[r2SCAN molecular dynamics] dimerized Si(100) (2×1) with a single H chemisorbed on every dimer atom, recoil ejection of SiH from the surface, kick 25° from the outward normal at a random open azimuth to the group SiH as a whole, which has 3 Si-Si bonds to the surface and whose Si lies 1.39 Å below the highest atom, 1.18 nm² cell at 0 K (remark: not checked against measurements): outward kinetic energy left to the SiH once it has escaped (estimated after a recoil of 9.44 eV) = 0.17 eV, outward kinetic energy left to the SiH once it has escaped (estimated after a recoil of 9.959 eV) = 0.57 eV, outward kinetic energy left to the SiH once it has escaped (estimated after a recoil of 11.3 eV) = 1.77 eV